Simulation summary

the transition state of the gas-phase protolysis SiBr3Cl + HCl → SiBr2Cl2 + HBr, singlet path / ωB97X-D3(BJ) / bond-breaking Si···Br distance 2.51 Å / bond order (Mayer) of the Si–Br bond undergoing cleavage 0.74 / bond-breaking H···Cl distance 1.41 Å / bond order (Mayer) of the H–Cl bond undergoing cleavage 0.66 / Si···Cl separation in the nascent bond 2.33 Å / Mayer's bond order for the nascent silicon-chlorine bond 0.69
transition structure for the gas-phase conversion of MoO2Br2 and Si(NH2)4 into MoO2(NH2)Br and SiBr(NH2)3, singlet path; second reactant: a molecular model of an amino group; surface modeled: silicon nitride / ωB97X-V (remark: another of the model's groups binds in the highest saddle, which may lie too low) / Si···Br separation in the nascent bond 2.44 Å / Mayer's bond order for the nascent silicon-bromine bond 0.80